PdNb2SeS5, sheet by PW91 (remark: doubtful) → work function 5.4 eV
GaScN₂ (Cm, #8), neutral H interstitial, 32-atom supercell at +1% equibiaxial strain parallel to (112̄0), pure elements as reservoirs by SevenNet-0 (machine-learned potential) → defect formation energy 0.2 eV